DFT results

According to PBEsol at r2SCAN's lattice, the Va(O)-F(O) associate in zircon-type HfSiO4 (q = -1, point group Cs) has a bond length F-Hf (the shortest at the defect) of 2.072 Å.